Simulation summary

compound	system	functional	remark	Hf 4f7/2 BE (vs. E_vac of the adsorbate-free surface, one-point calibration to experiment) [eV]
monoclinic HfO₂(1̄11) fluorinated to 18.3 F atoms/nm²	surface Hf atom (bonded to 3 O and 4 F, and to F of the adsorbate; 2.2 Å below the adsorbate-free surface's top heavy atom) beside intact adsorbed MoF6, areal coverage of 0.76 per square nanometer	PBEsol ΔSCF on r2SCAN+rVV10 geometries	its lab check passed, but had no case like this; the surface is metastable, as it has a lower form; its calibration, in a metal, may not carry over; a bond of the surface opens; less sure for a transition metal in a compound	24.33